## Na₃Ge₃AsP₂ (R3m)
r2SCAN, averaged at 300 K results
mean hole mass: 0.461 mₑ